Calculated properties

Calculations on Sc2AgIn (space group P4/mmm) (at 1 GPa) with hybrid DFT (HSE06) yield a density of states N(E) averaged over approximately EF ± 0.2 eV of 0.425 states/eV per atom and a mean magnitude of the group velocity on the Fermi surface of 5.269 10⁵ m/s.
Calculations on HfAg2 (space group P4/nmm) with HISS (remark: doubtful) yield a density of states N(E) averaged over approximately EF ± 0.2 eV of 0.227 states/eV per atom.
With rev-vdW-DF2, we obtain for tetragonal IrTi2Si3 (space group P4/mmm, tetragonal) a density of states N(E) averaged over approximately EF ± 0.2 eV of 0.531 states/eV per atom.
Calculations on orthorhombic SnAg (space group Amm2, orthorhombic) with r2SCAN+SOC yield a density of states N(E) averaged over approximately EF ± 0.2 eV of 0.307 states/eV per atom.